r2SCAN on r2SCAN+rVV10 geometries gives free-standing TiO2 in the rutile structure (P42/mnm, (100) slab, thickness = 5 cation layers) (bare) (remark: not checked against measurements; these methods wrongly put other TiO2 phases below rutile) a total energy referenced to the bulk rutile structure (space group P42/mnm) of 322.0 meV per cation.